Computed values

- H/Si(110) at a coverage of one H on every top-layer Si atom, etch step (*Si)(*SiH)2SiH + HF(g) + H2O(g) → (*Si)(*SiH)2SiF + H2(g) + H2O(g) (HF replacing H, with H2O as the proton's relay), cell area 1.25 nm²: transition-state theory on HSE06-D3(BJ)//r2SCAN+rVV10 (remark: r2SCAN+rVV10 missed its lab check on barriers) log₁₀ of the surface reaction rate constant k (s⁻¹) from the adsorbed state at 25 °C -11.6, log₁₀ of the surface reaction rate constant k (s⁻¹) from the adsorbed state at 250 °C -2.5, log₁₀ of the surface reaction rate constant k (s⁻¹) from the adsorbed state at 600 °C 2.4
- clean Si(001) 2×1, reaction PH3(g) → PH2* + H* (dissociative adsorption) at the two atoms of one dimer (bare Ge and bare Ge), 2.36 nm² supercell: transition-state theory on HSE06-D3(BJ)//r2SCAN+rVV10 (remark: r2SCAN+rVV10 missed its lab check on barriers; the adsorbed state is at another site) log10 k (s⁻¹) for barrier crossing from the adsorbed state, 400 °C 4.1, log10 k (s⁻¹) for barrier crossing from the adsorbed state, 600 °C 6.1, log10 k (s⁻¹) for barrier crossing from the adsorbed state, 800 °C 7.3, log10 k (s⁻¹) for barrier crossing from the adsorbed state, 1000 °C 8.1
- OH-terminated α-cristobalite SiO2(101), 4.9 single SiOH/nm², reaction O-HfCl3* + tBuOH → O-HfCl2(OtBu)* + HCl (co-reactant's ligand exchange; following O-H* + HfCl4 → O-HfCl3* + HCl; the grafted Hf is bonded to one O and one OH of the surface), 1.63 nm² supercell: transition-state theory on HSE06-D3(BJ)//r2SCAN+rVV10 (remark: r2SCAN+rVV10 missed its lab check on barriers; the products lie above the transition state) log10 k (s⁻¹) for barrier crossing from the adsorbed state, 100 °C 2.0, log10 k (s⁻¹) for barrier crossing from the adsorbed state, 200 °C 4.2, log10 k (s⁻¹) for barrier crossing from the adsorbed state, 300 °C 5.6, log10 k (s⁻¹) for barrier crossing from the adsorbed state, 400 °C 6.6